Calculated properties

1. AlB2-type YB$_{2}$: rev-vdW-DF2 calculated bandgap energy 0.00 eV; vs observed: band gap = 0 eV (metallic, no gap)
2. scheelite-type SrMoO$_{4}$ (space group #88): HSE06@PBE calculated bandgap energy 5.56 eV